Computed values

Within r²SCAN molecular dynamics, a recoiling Al atom in AlN (space group P63mc) (wurtzite structure, bonded to 4 N, 192-atom cell at 0 K, kicked along [-0.7 1 -0.3 0.12], 50° from pointing at a bonded neighbour, on a line that passes 0.8 Å from the Al atom 3.0 Å ahead, one trajectory after a recoil of 39.1 eV) is found to have a PKA displacement at t = 35.9 fs of 3.29 Å, a PKA displacement at t = 55.24 fs of 3.51 Å, a PKA displacement at t = 82.25 fs of 3.66 Å, a PKA displacement at t = 121.45 fs of 4.01 Å, a PKA displacement at t = 182.73 fs of 4.08 Å and a PKA displacement at t = 270.38 fs of 4.32 Å.